Computed values

We ran DD-r2SCANH with spin-orbit coupling on In4SbP3 (P-43m) and found that its energy by which the lowest direct gap exceeds the band gap with the DD-r2SCANH functional is 0.00 eV.
When GaSiO3 (C2/c) is calculated with r2SCANh, of the electrons alone, at long wavelengths, the optical birefringence is 0.036 and the index of refraction is 1.627.
When trigonal CaLa₂C (P-3m1, trigonal) is calculated with DFT-r2SCAN, the density is 4.30 g/cm^3 and the atomisation energy per atom is 4.53 eV/atom.
We ran DFT-r2SCAN on Ba11Mg8Bi14 (C2/m) and found that its density is 6.33 g/cm^3, its E_hull (compound itself excluded from the hull) is 15 meV atom⁻¹, its atomisation energy per atom is 2.99 eV/atom and its DOS at the Fermi level is 0.06 per eV per atom.